First-principles data

HSE predicts that a CsRbOsO4(100) slab (I-4) (6.6 Å thick layer) has an ionization energy of 4.26 eV.
rVV10 predicts that a 2D sheet of Cu2HfSe3 (P21/m) (2 monolayers) has an ionization energy of 4.92 eV.
HSE predicts that a HfGeN2O(010) slab (Cc) (12.3 Å thick layer) has an ionization energy of 5.57 eV.
HSE predicts that a CsMgI3(10-10) slab (P63/mmc) (21.1 Å thick layer) has an ionization energy of 5.93 eV.
r²SCAN+rVV10 gives a Li2AgAsS4(100) slab (I-42m) (5.5 Å thick layer) an ionization energy of 6.13 eV.
GGA-PBEsol predicts that a MgBeZn2O4(100) slab (I-42m) (11.0 Å thick layer) has an ionization energy of 6.25 eV.
HSE predicts that a K6AsBi(11-20) slab (P-6m2) (8.9 Å thick layer) has an ionization energy of 2.71 eV.
GGA-PBEsol gives the (001) surface of RbTiSe2 (C2/c) (5.5 Å film) an ionization energy of 3.75 eV.